With r2SCAN+rVV10 shifted to the HSE06 gap, we obtain for CuSbF5 (space group C2/c) a refractive index for 589 nm light polarised parallel to the b-axis of 1.56, a real part of the refractive index at 589 nm with the electric field 3° off the a axis of 1.64 and a principal refractive index at 589 nm (axis nearly normal to the ab plane) of 1.71.
With r2SCAN+rVV10 shifted to the HSE06 gap, we obtain for GeSeS (space group P21/c) a real part of the refractive index at 589 nm with the electric field 33° off the a axis of 2.54, a refractive index for 589 nm light polarised parallel to the b-axis of 2.67 and a principal index of refraction at λ = 589 nm with vibration direction 43° from c of 2.67.
With r2SCAN+U+rVV10 shifted to the HSE06 gap, we obtain for ScInVCl6 (space group P-31c) an ordinary index n_o at 589 nm (E ⊥ c) of 1.95 and a refractive index along the c axis at 589 nm of 1.97.
With r2SCAN+U shifted to the HSE06 gap, we obtain for MgFeSnO4 (space group Imma) a refractive index n along [100] at λ = 589 nm of 1.94, a refractive index for 589 nm light polarised parallel to the b-axis of 1.97 and a refractive index along the c axis at 589 nm of 1.97.
With r2SCAN+rVV10 shifted to the HSE06 gap, we obtain for barium tartrate (space group P2_12_12_1) a refractive index n along [100] at λ = 589 nm of 1.70, a refractive index for 589 nm light polarised parallel to the b-axis of 1.69 and a refractive index along the c axis at 589 nm of 1.63.
With r2SCAN+rVV10 shifted to the HSE06 gap, we obtain for CsRbPdCl4 (space group Pmmm) a refractive index n along [100] at λ = 589 nm of 1.60, a refractive index for 589 nm light polarised parallel to the b-axis of 1.79 and a refractive index along the c axis at 589 nm of 1.78.
Experimentally, NaNO3 (R-3c) has a refractive index of 1.6126 (at 434 nm, in the basal plane, 298 K) and a refractive index of 1.34 (single crystal, at 589 nm, along c). Calculations on nitratine (nitrate of soda) with r2SCAN shifted to the HSE06 gap yield an ordinary index n_o at 589 nm (E ⊥ c) of 1.68 and a refractive index along the c axis at 589 nm of 1.35.
Calculations on PbAtF (space group P4/nmm) with r2SCAN+rVV10 shifted to the HSE06 gap yield an ordinary index n_o at 589 nm (E ⊥ c) of 2.83 and a refractive index along the c axis at 589 nm of 2.43.